| Crystal | System | Theory | Remark | Result |
|---|---|---|---|---|
| amorphous HfO2 with 6.7 OH per nm², then modified (OH replaced by Cl: 6.7 per nm²) | recoil ejection of HfCl from the surface, kick along the outward normal to the group HfCl as a whole, which has 2 Hf-O and 3 Hf-Cl bonds to the surface and whose Hf lies 2.37 Å below the highest atom, 1.19 nm² cell at 0 K, one trajectory after a recoil of 15.26 eV, the departing fragment being the kicked atoms with any ligands that hung on them, less any that have broken away | r2SCAN molecular dynamics | a learned potential made the glass | rise of the departing fragment (at 15.14 fs) 0.55 Å; rise of the departing fragment (at 31.43 fs) 1.08 Å; rise of the departing fragment (at 48.28 fs) 1.54 Å; rise of the departing fragment (at 68.64 fs) 2.01 Å; rise of the departing fragment (at 95.64 fs) 2.52 Å; rise of the departing fragment (at 126.54 fs) 3.01 Å |
| H-terminated Si(111) (one H per surface Si) after addition of 5.2 HF per nm² | recoil ejection of SiF3 from the surface, kick along the outward normal to the group SiF3 as a whole, which has 1 Si-Si bond to the surface and whose Si lies 1.13 Å below the highest atom, 1.15 nm² cell at 0 K, one trajectory after a recoil of 6.271 eV, the departing fragment being the kicked atoms with any ligands that hung on them, less any that have broken away | r2SCAN molecular dynamics | - | rise of the departing fragment (at 146.8 fs) 3.50 Å; rise of the departing fragment (at 191.8 fs) 4.00 Å |
| clean Cu(111) + 6.1 N/nm² | recoil ejection of CuN from the surface, kick along the outward normal to the group CuN as a whole with ligands that it shared with its neighbours, which has 5 Cu-Cu, 1 Cu-N and 3 N-Cu bonds to the surface and whose Cu is outermost, 0.66 nm² cell at 0 K, one trajectory after a recoil of 8.445 eV, the departing fragment being the kicked atoms with any ligands that hung on them, less any that have broken away | r2SCAN molecular dynamics | - | rise of the departing fragment (at 12.96 fs) 0.58 Å; rise of the departing fragment (at 25.81 fs) 1.07 Å; rise of the departing fragment (at 40.36 fs) 1.51 Å; rise of the departing fragment (at 65.44 fs) 2.04 Å; rise of the departing fragment (at 96.31 fs) 2.51 Å; rise of the departing fragment (at 135.61 fs) 3.02 Å |
| α-cristobalite SiO2(101) with 4.9 F per nm², then modified (O replaced by 2 F: 0.6 per nm²) | recoil ejection of SiF2 from the surface, outward normal recoil of the entire SiF₂ group, E = 17.87 eV (2 Si-O bonds to the substrate, Si depth 1.00 Å from the topmost atom), 1.63 nm² lateral cell, 0 K, 1 trajectory, ejected fragment = kicked atoms + ligands carried along − any that split off | r2SCAN molecular dynamics | - | rise of the departing fragment (at 7.52 fs) 0.53 Å; rise of the departing fragment (at 15.42 fs) 1.01 Å; rise of the departing fragment (at 26.15 fs) 1.51 Å; rise of the departing fragment (at 43.38 fs) 2.01 Å; rise of the departing fragment (at 78.43 fs) 2.52 Å |